First-principles data

tetragonal potassium magnesium tin sulfide (K2MgSnS4) (space group I-42m) / r2SCAN+rVV10 / formation energy at a particle size of 5 nm -1.164 eV per atom